PtTe₅ (P2/m) was studied in HSE06, where its elastic-constant Debye temperature T_D equals 193.3 K.
Within PBEsol, Hf₂Nb₂CN₃ (Pmmm) is found to have an elastic-constant Debye temperature T_D of 593.7 K.
Fr₂Cs₃RbH₆ (Cm) was studied in PBEsol, where its elastic-constant Debye temperature T_D equals 141.2 K.
Ag2GaBTe4 (I-4) was studied in r2SCAN, where its elastic-constant Debye temperature T_D equals 203.1 K.